According to r2SCAN, La₃Al₂Sn₄ (No. 12) has a shear modulus of 20.3 GPa, a Young's modulus of 54.6 GPa, a Poisson ratio of 0.34, a density of 6.31 g/cm³, a hydrostatic bulk modulus of 56.7 GPa and a universal anisotropy index of 3.4.

At the r2SCAN level, Ti₅Si₄ (No. 92) shows an elastic constant (C11) of 292 GPa, an elastic constant (C12) of 87.2 GPa, an elastic constant (C13) of 74.5 GPa, an elastic constant (C33) of 301 GPa, an elastic constant (C44) of 90.6 GPa and an elastic constant (C66) of 115 GPa.

At the r2SCAN level, Sc₄NiPd₂ (No. 166) shows a states at the Fermi level per eV per atom of its element (Sc 3d) of 0.72, a states at the Fermi level per eV per atom of its element (Ni 3d) of 0.51 and a states at the Fermi level per eV per atom of its element (Pd 4d) of 0.16.

At the r2SCAN level, MgCu2Si2 (I4/mmm) shows an absorption of a small sphere in water (400 to 700 nm) of 15 μm²/μm³ and an absorption of a small sphere in water (700 to 1350 nm) of 8.9 μm²/μm³.

According to r²SCAN+rVV10, La₆Sn₂BiSe₃ (No. 12) has a volume of 32.1 Å³/atom.

At the r²SCAN+rVV10 level, C₅H₄MnN₂O₅ (No. 4) shows an electron effective mass of 7.30 m_e.

At the r2SCAN level, Ca₂CuP (No. 38) shows an interband ε2 (0.5 eV) of 19, an interband ε2 (0.75 eV) of 14, an interband ε2 (1 eV) of 10, an interband ε2 (1.25 eV) of 5.6, an interband ε2 (1.5 eV) of 7.0 and an interband ε2 (2 eV) of 14.

At the r2SCAN level, La₂Rh (No. 62) shows a nearest neighbours (La–Rh) of 2.55 Å.

According to r2SCAN, ScTiW₂C₃ (No. 8) has a mean Bader basin volume (Sc) of 9.1 Å³, a mean Bader basin volume (Ti) of 8.8 Å³, a mean Bader basin volume (W) of 15.9 Å³ and a mean Bader basin volume (C) of 11.5 Å³.

At the r2SCAN level, AcCrO4Br (C2/m) shows an electron density of states mass of 17 m_e, an effective density of conduction states at 300 K of 1.7e+21 per cm³, a distance to the next conduction band of 0.00 eV, a hole mass of 1.4 m_e, a hole density of states mass of 8.3 m_e and an effective density of valence states at 300 K of 5.9e+20 per cm³.

According to r2SCAN, Sc2GaS (Cmcm) has an elastic constant (C44) of 52.1 GPa, an elastic constant (C55) of 95.2 GPa and an elastic constant (C66) of 55.2 GPa.

At the r²SCAN+rVV10 level, C6H10N6O4 (P-1) shows a calculated band gap of 4.67 eV.

At the r2SCAN level, SrNi₂Sn (No. 51) shows a unscreened plasma energy of free electrons of 3.48 eV, a least unscreened plasma energy over polarisations of 3.26 eV, a lowest plasmon of 12.36 eV, a plasmonic quality −ε1/ε2 at 633 nm of 0.36, a sunlight absorbed by an opaque piece of 39 % and a daylight through a 10 nm film of 36 %.

According to r2SCAN, YNi₆Zn₆ (No. 71) (remark: metallic, and in good metals electrons carry most of the heat) has a bulk over shear modulus of 2.50, a longitudinal sound speed of 5.17 km/s, a transverse sound speed of 2.64 km/s, a mean sound speed of 2.96 km/s, a Debye temperature of 374 K and a minimum lattice thermal conductivity of 1.0 W/(m K).

According to r2SCAN, Sc₂ZnGa₃ (No. 156) has a mean interband ε2 from 800 to 2500 nm of 27.

According to r2SCAN, Ca2Au3Al4Si (P-4m2) has a mean Bader charge (Ca) of 1.42 e, a mean Bader charge (Au) of -2.66 e, a mean Bader charge (Al) of 1.62 e and a mean Bader charge (Si) of -1.35 e.